Crystal  Symmetry  System  Method  Highest power factor over relaxation time (300 K) [×10¹⁰ W/(m K² s)]  Highest power factor over relaxation time (600 K) [×10¹⁰ W/(m K² s)]  Highest power factor over relaxation time (900 K) [×10¹⁰ W/(m K² s)]
CdMgSe2  P-4m2, #115  hole carriers  HSE06 + SOC  8.5  29  55
LiNaSe  Pnma, #62  hole carriers  HSE06 + SOC  7.6  20  33
Sr3Te2S  P-3m1  holes  HSE06 + SOC  2.8  7.2  13
AsTeSe2  P1, #1  hole carriers  HSE06 + SOC  5.1  13  19